Task: estimate the r2SCAN result for Nb5Pd [Cmmm].
Answer: interband contribution to ε2 at 3 eV 17 and interband contribution to ε2 at 5 eV 14

Task: estimate the r2SCAN result for Pt6Ca2GeP [Pmmn].
Answer: interband contribution to ε2 at 3 eV 10 and interband contribution to ε2 at 5 eV 5.4

Task: estimate the r2SCAN result for ReBe22 [Fd-3m].
Answer: interband contribution to ε2 at 3 eV 17 and interband contribution to ε2 at 5 eV 11

Q: What does r2SCAN give for ZnTa5 [Cmmm]?
A: The interband contribution to ε2 at 0.5 eV is 92, the interband contribution to ε2 at 0.75 eV is 54, the interband contribution to ε2 at 1 eV is 37, the interband contribution to ε2 at 1.25 eV is 34, the interband contribution to ε2 at 1.5 eV is 28 and the interband contribution to ε2 at 2 eV is 27.

Task: estimate the r2SCAN result for In2Au3Ba [Cmcm].
Answer: interband contribution to ε2 at 0.5 eV 63, interband contribution to ε2 at 0.75 eV 45, interband contribution to ε2 at 1 eV 41, interband contribution to ε2 at 1.25 eV 28, interband contribution to ε2 at 1.5 eV 23 and interband contribution to ε2 at 2 eV 16

Q: What does r2SCAN give for Pd14ScY [P4/mmm]?
A: The interband contribution to ε2 at 3 eV is 13 and the interband contribution to ε2 at 5 eV is 6.6.

Q: What does r2SCAN give for Sn4InCu3Sr2 [P-4m2]?
A: The interband contribution to ε2 at 3 eV is 17 and the interband contribution to ε2 at 5 eV is 6.5.

Task: estimate the r2SCAN result for Pd5LaCaAs2 [P4/mmm].
Answer: interband contribution to ε2 at 3 eV 8.9 and interband contribution to ε2 at 5 eV 6.6